Fe7CoNi6 in P4/mmm, +2.4% uniaxial strain along [001], other dimensions held
functional: MEAM (force field)
E(ε) − E(0): 5.993 meV atom⁻¹
tension-positive uniaxial stress: 6.833 GPa

HfSTe, sheet, +1% biaxial strain in its plane
functional: MS2
CBM depth below vacuum: 4.70 eV

GeNi₂Si in Pmc2₁
functional: DFT (LDA)
electronic density of states near the Fermi level (within about 0.2 eV): 0.272 states/eV per atom

In₂O₃ in C2/m, +1% uniaxial strain along [001]
functional: DFT-PBEsol
theoretical lowest direct band-gap energy E_dir: 0.899 eV
measured: unstrained In2O3 (Ia-3): band gap 2.7 eV